Computed values

| formula | case | theory | remark | energy relative to the bulk rutile (P42/mnm) phase [meV per cation] | energy of the crystal that it was cut from relative to the bulk rutile (P42/mnm) phase [meV per cation] |
|---|---|---|---|---|---|
| isolated TiO2(100) slab of 9 cation layers cleaved from bulk anatase (I41/amd) | no adsorbates | LDA on r2SCAN+rVV10 geometries | not checked against measurements; these methods wrongly put other TiO2 phases below rutile | 196.3 | -35.8 |